Computed values

tetragonal CaFeSb2 (P4/nmm) by MS-B86bl → magnetic moment per atom 0.00 μB/atom